- amorphous In-Ga-Zn oxide (In:Ga:Zn = 4:2:3), O atom (bonded to 2 In and 1 Ga; 2.56 Å from the defect) at an O vacancy (charge +2; the missing O was bonded to 2 In and 2 Ga; nearest metals Ga at 2.3 Å, In at 2.3 Å, Ga at 2.6 Å, In at 2.6 Å and In at 3.4 Å): HSE06 on r2SCAN geometries (remark: such values missed their lab check; a learned potential made the glass) oxygen-17 quadrupolar coupling C_Q 5.19 MHz
- reaction Mo((CH3)3CN)2Cl2* + SiH3* → Mo((CH3)3CN)2Cl* + SiH3Cl* on Mo(110): RPBE//rev-vdW-DF2 (remark: this method puts whole depositions too far uphill) reaction energy with each species adsorbed separately 0.62 eV
- a-HfO2 slab with 6.7 surface OH per nm², reaction O-[C3H9Si]* + HfCpCl3 → O-Hf(C5H5)Cl2* + [C3H9Si]Cl (HfCpCl3 = trichloro(cyclopentadienyl)hafnium) at a full inhibitor layer of (dimethylamino)trimethylsilane (bound by SiMe3(NMe2) + H* → SiC3H9* + C2H7N; 2.5 per nm²), less one molecule per cell,, 1.19 nm² supercell, gas pressure 10 Pa: transition-state theory on r2SCAN+rVV10 (remark: not checked against measurements; one patch of a glass that a learned potential made; with estimated vibrations) lg(A/s⁻¹) for the forward reaction of the adsorbed reactant, T = 250 °C 13.1, log10 of the surface reaction rate constant relative to the adsorbed state, k in s⁻¹, T = 250 °C -9.0
- HF + Ti(OH)3(OTi(OH)3) → TiF(OH)3 + Ti(OH)4 (in water), undissociated species, c = 1 mol/L, pure H2O as implicit solvent only: DLPNO-CCSD(T)/CBS//B3LYP-D4 plus ωB97M-V/SMD solvation (remark: checked against only a few measurements; the continuum hydrates HF too weakly) reaction Gibbs energy ΔrG at 25 °C -19.1 kJ mol⁻¹
- Ir(111)-(2×2) with 0.25 ML of O in fcc sites, surface Ir atom (bonded to 9 Ir, and to Cl of the adsorbate; 1.2 Å below the adsorbate-free surface's top heavy atom; one of 2 alike) beside reacted SiH2Cl2 (split into ClHSi (on Ir and O), OH (with O from the slab, with no bond to the surface) and Cl (on Ir)), surface coverage 0.98 nm⁻²: r2SCAN on r2SCAN+rVV10 geometries (remark: other products may be lower) ground-state Bader charge of Ir 0.08 e, atoms-in-molecules (AIM) charge on Ir with the core vacancy present and its charge counted -0.08 e, CLS_max − CLS_min for Ir 4f7/2 over like atoms (initial state) 0.08 eV
- SiClF2(ads) → SiF2(ads) + Cl(ads) on Si-terminated NbSi2(10-12): harmonic transition-state theory on optB88-vdW//rev-vdW-DF2 (remark: the same calculation in rev-vdW-DF2 missed its lab check on barriers) decadic logarithm of the forward rate coefficient in s⁻¹ at 200 °C 10.5, decadic logarithm of the forward rate coefficient in s⁻¹ at 300 °C 10.9, decadic logarithm of the forward rate coefficient in s⁻¹ at 400 °C 11.1, log10 kb (s⁻¹ per site, unit coverages) at 300 °C 8.5
- Ti segregant at the N-terminated Mo(110)/WC-type TaN(0001) coincidence interface, 1.05 nm² of interface per solute atom, surface cell ratio 15:14, relative rotation 0.4°, residual TaN strain 1.4% / -0.7%: PBEsol (remark: the same calculation in r2SCAN missed its lab check; an idealized interface, with no sites tried inside the TaN; the fracture surfaces are metastable) Rice-Wang strengthening energy per solute atom (positive = strengthening, negative = embrittling), solute remaining on the TaN surface -2.39 eV
- amorphous form of InGaZnO4, Ga atom (bonded to 4 O; 3.09 Å from the defect) at interstitial H (charge -1; as H on metal; nearest metals Zn at 1.7 Å, Ga at 1.7 Å, Ga at 3.1 Å, In at 3.4 Å and In at 3.4 Å): r2SCAN (remark: not checked against measurements; a learned potential made the glass; usually not the lowest form at this charge; includes a lasting rearrangement of the glass; without the cell's charged background, about 0.2 eV higher per unit of positive charge; with the core hole its sign may differ) Ga 1s binding energy shift in the initial-state approximation, relative to the Ga mean in the pristine film 0.20 eV, initial-state Ga 1s core-level shift (CLS) from the same atom's binding energy in the pristine structure -0.14 eV
- HF-adsorbed hydroxylated bixbyite In2O3 (111) surface, 3.4 bridging OH groups/nm², coverage 0.56 per nm², reacted: split into F (on In) and H (on O), 1 F-H bond opened: HSE06-D3//r2SCAN+rVV10 (remark: not checked against measurements; other products may be lower) adsorption energy of the reacted state relative to the gas-phase molecule (negative if exothermic) -1.48 eV
- dissociation of SnBrI2⁻ into SnI2 and Br⁻ in the gas phase: ωB97M-V//ωB97X-D3(BJ) (remark: not checked against measurements) dissociation energy (T = 0 K) 2.26 eV
- the gas-phase dissociation GaF3 → GaF2 + F: B2GP-PLYP-D3(BJ)//ωB97X-D3(BJ) (remark: not checked against measurements) bond cleavage energy at 0 K 5.14 eV
- H-covered Si(001)-2×1, with one Sn atom just under the site, reaction H* + H* → H2(g) (recombinative desorption) at neighbouring atoms of two dimers in one row (Si-H and Si-H), 2.36 nm² cell: r2SCAN+rVV10 zero-point correction to the activation barrier -0.10 eV, ZPE correction to the reaction energy, with separated products as the final state -0.15 eV